Computed values

r²SCAN+rVV10 gives OsSe6 in #14 a computed Eg of 0.00 eV.

HSE predicts that Al2WO6 in #162 has a computed Eg of 3.80 eV.

r²SCAN+rVV10 gives Zr4CoPd4Sn4 in P-43m a computed Eg of 0.00 eV.

r²SCAN predicts that Mn13Pd7As in Imm2 has a computed Eg of 0.00 eV.

r²SCAN gives MgHf2Ta4N8H2 in #164 a computed Eg of 0.00 eV.

r²SCAN+U predicts that SrTiO2 in P4/nmm has a computed Eg of 0.00 eV.

HSE predicts that CoAlB3O7(OH) in #215 has a computed Eg of 4.68 eV.

HSE gives CsAsO3 in Pbcm a computed Eg of 5.12 eV.

HSE predicts that TiGeMoO6 in Pc has a computed Eg of 1.38 eV.

r²SCAN predicts that monoclinic CuF2 has a computed Eg of 1.35 eV.

r²SCAN predicts that Sn3Si3Bi in #143 has a computed Eg of 0.00 eV.

r²SCAN predicts that Y2HfO5 in P-1 has a computed Eg of 4.01 eV.

r²SCAN predicts that Cr2InSi in #1 has a computed Eg of 0.00 eV.

r²SCAN+rVV10 gives Rh2Pd3Bi4 in #63 a computed Eg of 0.00 eV.

HSE predicts that Na2HfS3 in #63 has a computed Eg of 2.19 eV.

HSE predicts that Lu2Cr7N9 in #164 has a computed Eg of 1.96 eV.